Formula  Symmetry  Method  Result
Al1 F5 Mn1  C2/c  r2SCAN+U  electron DOS mass mde 0.59 m_0; effective density of states for electrons at room temperature 1.1e+19 cm^-3; separation between the lowest conduction band and the next one of the same spin 0.81 eV; hole effective mass 18 m_0; density of states effective mass of holes 13 m_0; effective valence band density of states (300 K) 1.2e+21 cm^-3
MgSc2HfS6  R3  r2SCAN  electron DOS mass mde 4.2 m_0; effective density of states for electrons at room temperature 2.1e+20 cm^-3; energy separation to the next conduction band 0.05 eV; hole effective mass 0.78 m_0; density of states effective mass of holes 0.85 m_0; effective valence band density of states (300 K) 2e+19 cm^-3
Cl6 K1 Li1 Zr1  P-31c  r2SCAN+rVV10  electron DOS mass mde 13 m_0; effective density of states for electrons at room temperature 1.2e+21 cm^-3; energy separation to the next conduction band 0.00 eV; hole effective mass 17 m_0; density of states effective mass of holes 28 m_0; effective valence band density of states (300 K) 3.7e+21 cm^-3
Na2 O4 U1  Pccn  r2SCAN  electron DOS mass mde 19 m_0; effective density of states for electrons at room temperature 2.1e+21 cm^-3; energy separation to the next conduction band 0.00 eV; hole effective mass 4.7 m_0; density of states effective mass of holes 6.3 m_0; effective valence band density of states (300 K) 4e+20 cm^-3
C26H38Ge2N4  P-1  r2SCAN+rVV10  electron DOS mass mde 2.4 m_0; effective density of states for electrons at room temperature 9.4e+19 cm^-3; energy separation to the next conduction band 0.03 eV; hole effective mass 3.0 m_0; density of states effective mass of holes 3.0 m_0; effective valence band density of states (300 K) 1.3e+20 cm^-3
O12 Ti1 V7  P1  r2SCAN+U  electron DOS mass mde 13 m_0; effective density of states for electrons at room temperature 1.2e+21 cm^-3; separation between the lowest conduction band and the next one of the same spin 0.04 eV; hole effective mass 2.8 m_0; density of states effective mass of holes 6.1 m_0; effective valence band density of states (300 K) 3.8e+20 cm^-3
delafossite SmCuO2  -  r2SCAN  electron DOS mass mde 1.5 m_0; effective density of states for electrons at room temperature 4.7e+19 cm^-3; energy separation to the next conduction band 1.56 eV; hole effective mass 2.7 m_0; density of states effective mass of holes 7.0 m_0; effective valence band density of states (300 K) 4.6e+20 cm^-3
Br6 Na2 Th1  Pnnm  r2SCAN+rVV10  electron DOS mass mde 26 m_0; effective density of states for electrons at room temperature 3.4e+21 cm^-3; energy separation to the next conduction band 0.00 eV; hole effective mass 4.5 m_0; density of states effective mass of holes 5.4 m_0; effective valence band density of states (300 K) 3.2e+20 cm^-3
CdCo2Se4  Fd-3m  r2SCAN  electron DOS mass mde 1.6 m_0; effective density of states for electrons at room temperature 5e+19 cm^-3; energy separation to the next conduction band 0.00 eV; hole effective mass 2.1 m_0; density of states effective mass of holes 5.5 m_0; effective valence band density of states (300 K) 3.2e+20 cm^-3
Li2CaZrSe4  P2/m  r2SCAN  electron DOS mass mde 0.84 m_0; effective density of states for electrons at room temperature 1.9e+19 cm^-3; energy separation to the next conduction band 1.29 eV; hole effective mass 0.77 m_0; density of states effective mass of holes 2.0 m_0; effective valence band density of states (300 K) 7e+19 cm^-3
Ba2FeV2O8(OH)  P21/m  r2SCAN+U  electron DOS mass mde 30 m_0; effective density of states for electrons at room temperature 4e+21 cm^-3; separation between the lowest conduction band and the next one of the same spin 0.01 eV; hole effective mass 16 m_0; density of states effective mass of holes 11 m_0; effective valence band density of states (300 K) 9.5e+20 cm^-3
C6H16Cl4MnN2  P21/m  r2SCAN+rVV10  electron DOS mass mde 26 m_0; effective density of states for electrons at room temperature 3.3e+21 cm^-3; separation between the lowest conduction band and the next one of the same spin 0.00 eV; density of states effective mass of holes 16 m_0; effective valence band density of states (300 K) 1.6e+21 cm^-3; energy separation to the next valence band of the same spin 0.00 eV